DFT results

With r2SCAN, we obtain for ScCoSn₃ (space group Cmmm, orthorhombic) a Vzz(Sc) of 1.34 ×10²¹ V/m², an asymmetry parameter of the electric field gradient at Sc of 0.40, an absolute value of eQV_zz/h at the scandium nucleus of 7.12 MHz, a highest pure quadrupole resonance frequency of scandium of 1.50 MHz, a Vzz(Co) of -2.05 ×10²¹ V/m² and an asymmetry parameter of the electric field gradient at Co of 0.11.
With r2SCAN, we obtain for Nb₁₂ZnSn₃ (space group Pmmm, orthorhombic) an average Bader charge of Nb of 0.31 e, an average Bader charge of Zn of -0.70 e and an average Bader charge of Sn of -0.99 e.